crystal	space group	case	method	remark	result
hexagonal AgCu$_{2}$Sn	#187	+1.6% biaxial strain in (0001), no Poisson relaxation	r²SCAN	-	mean nearest-neighbour (NN) spacing 2.560 Å; shortest Cu nearest-neighbour distance 2.418 Å; distance from copper to the furthest atom in its first coordination sphere 2.702 Å
tetragonal CoNiSiSn	#99	in the unit cell of CoNiGeSi	DFT-LDA	-	mean nearest-neighbour (NN) spacing 2.250 Å; ⟨d$_{NN}$⟩ (Sn site, 6-fold coordination) 2.401 Å
potassium iodide	-	two-dimensional crystal	GGA-PBEsol	-	mean nearest-neighbour (NN) spacing 3.454 Å; distance between the outermost atomic planes 3.632 Å; a-axis length 4.879 Å; ⟨d$_{NN}$⟩ (K site, 5-fold coordination) 3.458 Å
orthorhombic Al$_{2}$AsIn$_{2}$P$_{3}$	#38	in the unit cell of Ga$_{2}$Al$_{2}$P$_{3}$As	GGA-PBEsol	-	mean nearest-neighbour (NN) spacing 2.343 Å; ⟨d$_{NN}$⟩ (In site, 4-fold coordination) 2.461 Å
trigonal CdGeSb2Te5	No. 156	+2% biaxial strain in the (0001) plane, other dimensions held	rev-vdW-DF2	-	mean nearest-neighbour (NN) spacing 3.045 Å; shortest Cd nearest-neighbour distance 3.058 Å; distance from cadmium to the furthest atom in its first coordination sphere 3.071 Å
cubic palladium diselenide	#205	+1.6% biaxial strain in (111), no Poisson relaxation	GGA-PBE	-	mean nearest-neighbour (NN) spacing 2.508 Å; shortest Pd nearest-neighbour distance 2.646 Å; distance from palladium to the furthest atom in its first coordination sphere 2.668 Å
monoclinic chromous iodide	#4	under uniaxial strain of -3% in the [100] direction, other dimensions fixed	PBE+D3(BJ)	-	mean nearest-neighbour (NN) spacing 2.708 Å; shortest Cr nearest-neighbour distance 2.708 Å; distance from chromium to the furthest atom in its first coordination sphere 2.721 Å
Al4O5	Cmcm	on the lattice of Fe4O5	GGA-PBE	-	mean nearest-neighbour (NN) spacing 1.897 Å; average distance from the Al site to its first coordination shell 2.073 Å
tetragonal lead ferrotantalate	#123	shear strain of +1.8% between the [110] and [001] directions	GGA-PBEsol	not the ground state	mean nearest-neighbour (NN) spacing 2.106 Å; shortest Fe nearest-neighbour distance 1.974 Å; distance from iron to the furthest atom in its first coordination sphere 2.043 Å
ordered W$_{0.5}$Mo$_{0.5}$S$_{2}$	-	two-dimensional crystal, biaxial strain ε$_{∥}$ = +1.5%	DFT-LDA	-	mean nearest-neighbour (NN) spacing 2.394 Å; distance between the outermost atomic planes 3.086 Å; shortest S nearest-neighbour distance 2.391 Å; distance from sulfur to the furthest atom in its first coordination sphere 2.399 Å
trigonal ordered Si$_{0.5}$Ge$_{0.5}$	#156	+3.6% biaxial strain in (0001), no Poisson relaxation	GGA-PBEsol	-	mean nearest-neighbour (NN) spacing 2.433 Å; shortest Si nearest-neighbour distance 2.426 Å; distance from silicon to the furthest atom in its first coordination sphere 2.475 Å
vanadyl molybdate	-	two-dimensional crystal, uniaxially strained in-plane by +2%, normal to a shortest lattice vector	GGA-PBEsol	-	mean nearest-neighbour (NN) spacing 1.714 Å; distance between the outermost atomic planes 6.227 Å; shortest Mo nearest-neighbour distance 1.774 Å; distance from molybdenum to the furthest atom in its first coordination sphere 1.776 Å; lateral strain ε$_{lat}$ (in-plane) -0.722 %
YLuV2O8	I-4m2	+3% biaxial strain in the (001) plane, other dimensions held	GGA-PBE	-	mean nearest-neighbour (NN) spacing 1.835 Å; shortest O nearest-neighbour distance 1.727 Å; distance from oxygen to the furthest atom in its first coordination sphere 1.729 Å
orthorhombic AlCu	#65	in the unit cell of CoCu	GGA-PBE	-	mean nearest-neighbour (NN) spacing 2.452 Å; ⟨d$_{NN}$⟩ (Al site, 10-fold coordination) 2.508 Å
hexagonal ordered Na$_{0.5}$Li$_{0.5}$S	#194	+2.25% biaxial strain in (0001), no Poisson relaxation	GGA-PBE	-	mean nearest-neighbour (NN) spacing 2.477 Å; shortest Li nearest-neighbour distance 2.692 Å; distance from lithium to the furthest atom in its first coordination sphere 2.692 Å
orthorhombic Ag$_{3}$Mo$_{2}$Ru$_{3}$	#38	shear strain of +5.4% between the [001] and [010] directions	GGA-PBEsol	-	mean nearest-neighbour (NN) spacing 2.609 Å; shortest Ru nearest-neighbour distance 2.487 Å; distance from ruthenium to the furthest atom in its first coordination sphere 3.232 Å
monoclinic GaHgSb$_{2}$Zn	#10	in the unit cell of HgZnGaBi$_{2}$	GGA-PBE	-	mean nearest-neighbour (NN) spacing 2.913 Å; ⟨d$_{NN}$⟩ (Sb site, 2-fold coordination) 2.780 Å
orthorhombic LiMn$_{2}$NaS$_{4}$	#25	+1% biaxial strain in (001), no Poisson relaxation	GGA-PBE	not the ground state	mean nearest-neighbour (NN) spacing 2.470 Å; shortest Na nearest-neighbour distance 2.691 Å; distance from sodium to the furthest atom in its first coordination sphere 2.875 Å
CdNiGe2O4	Cm	on the lattice of CdSnGe2O4	rev-vdW-DF2	-	mean nearest-neighbour (NN) spacing 1.968 Å; ⟨d$_{NN}$⟩ (Ni site, 4-fold coordination) 2.193 Å
tetragonal NiW	#123	+1.6% biaxial strain in (001), no Poisson relaxation	r²SCAN	-	mean nearest-neighbour (NN) spacing 2.667 Å; shortest Ni nearest-neighbour distance 2.667 Å; distance from nickel to the furthest atom in its first coordination sphere 2.696 Å
monoclinic Co$_{3}$Ni$_{4}$PtSi$_{4}$	#6	shear strain of +2.4% between the [010] and [100] directions	GGA-PBE	-	mean nearest-neighbour (NN) spacing 2.311 Å; shortest Ni nearest-neighbour distance 2.323 Å; distance from nickel to the furthest atom in its first coordination sphere 2.792 Å
rhombohedral AlCdInO$_{4}$	#160	in the unit cell of InAlZnO$_{4}$	GGA-PBEsol	-	mean nearest-neighbour (NN) spacing 1.924 Å; ⟨d$_{NN}$⟩ (Cd site, 4-fold coordination) 2.084 Å
tetragonal CoCuTi$_{2}$	#123	+1% biaxial strain in (100), no Poisson relaxation	GGA-PBEsol	-	mean nearest-neighbour (NN) spacing 2.581 Å; shortest Cu nearest-neighbour distance 2.654 Å; distance from copper to the furthest atom in its first coordination sphere 3.143 Å
ordered ZrS$_{1.5}$Se$_{0.5}$	-	two-dimensional crystal, in the unit cell of Sn$_{2}$S$_{3}$Se	GGA-PBEsol	-	mean nearest-neighbour (NN) spacing 2.569 Å; distance between the outermost atomic planes 3.044 Å; ⟨d$_{NN}$⟩ (Zr site, 6-fold coordination) 2.586 Å